DFT results

ScBrI2 (C2/m) by LDA+SOC -> calculated direct band gap 0.987 eV
BrF3PdRbTl (#6) by r2SCAN meta-GGA -> V/N 22.4 Å^3/atom
Br4HfI2Ru (#12) by TPSSh (remark: doubtful: it includes the strain energy of another functional's geometry) -> formation energy referenced to the P-31m phases of HfRuI6 and HfRuBr6 1.014 meV per atom
Co2LaMgP2 (#164) by DFT-LDA -> calculated bandgap energy 0.00 eV
AuLaO3 (#167) by SevenNet-l3i5 (machine-learned potential) -> minimum optical phonon frequency ω_min at the Γ point (imaginary modes negative) -223.8 1/cm
Na3InP2O8 (C2/m) by HSE06 hybrid DFT -> calculated bandgap energy 5.37 eV
AlO2Pd (#194) by r2SCAN meta-GGA -> electronic DOS in a window of about ±0.2 eV centered on the Fermi energy 0.110 states/eV per atom
wurtzite AlP (#186), +2% biaxial strain in the (0001) plane by r2SCAN meta-GGA -> energy relative to the unstrained structure 10.21 meV per atom, mean in-plane normal stress in the tension-positive convention 3.889 GPa